First-principles data

Task: estimate the PBEsol result for La₂YAlO₆ [Amm2, No. 38].
Answer: mean electron effective mass 0.69 m_e

Task: estimate the PBE result for HgZn₅S₄Se₂ [Cm, No. 8] (biaxial ε∥ = +1.5%, (001) plane).
Answer: mean electron effective mass 0.11 m_e

Task: estimate the WC result for ZrTiO₄ [P4̄m2, No. 115] (remark: doubtful).
Answer: mean electron effective mass 1.03 m_e

Q: What does r2SCAN give for MgCdHfGeO6 [R3]?
A: The mean electron effective mass is 0.35 m_e.

Task: estimate the PW91 result for pyrargyrite (Ag₃SbS₃) [R3c, No. 161] (at a pressure of 1 GPa).
Answer: mean electron effective mass 0.42 m_e

Task: estimate the LDA result for WSSe [P3̄m1, No. 164].
Answer: mean electron effective mass 0.49 m_e

Q: What does PBE give for Sr₂ScTaO₆ [P4/mmm, No. 123] (remark: doubtful)?
A: The mean electron effective mass is 0.45 m_e.

Task: estimate the TPSS result for Ba2ScTaO6 [P4/mmm] (remark: doubtful).
Answer: mean electron effective mass 0.45 m_e

Task: estimate the PBE result for TiO₂ [P6₂22, No. 180].
Answer: mean electron effective mass 1.20 m_e
In the lab, TiO2 (anatase, I41/amd) shows an electron mass of 1 m_e (approximate).

Task: estimate the PBE result for Ba₂PbHf₃O₉ [P4/mmm, No. 123] (biaxial ε∥ = +1.5%, (110) plane).
Answer: mean electron effective mass 0.89 m_e

Q: What does r2SCAN give for MgZn₃O₄ [P3m1, No. 156] (biaxial ε∥ = -2%, (0001) plane)?
A: The mean electron effective mass is 0.25 m_e.

Q: What does PBEsol give for hexagonal CsMgCl₃ (+1.5% [0001] uniaxial strain, lateral dimensions fixed)?
A: The mean electron effective mass is 0.38 m_e.

Task: estimate the PBE result for BaSrCa2Ti4O12 [I4/mmm] (+3% biaxial strain in the (001) plane).
Answer: mean electron effective mass 0.63 m_e

Task: estimate the PBE result for Al₄PAsSb₂ [Ama2, No. 40] (remark: doubtful).
Answer: mean electron effective mass 0.30 m_e

Q: What does PW91 give for an isolated sheet of WMoSe₄?
A: The mean electron effective mass is 0.46 m_e.

Q: What does TPSS give for LiHNb₂O₆ [R3, No. 146] (remark: doubtful: the k-points may have missed a band edge, or a crossing of bands)?
A: The mean electron effective mass is 1.70 m_e.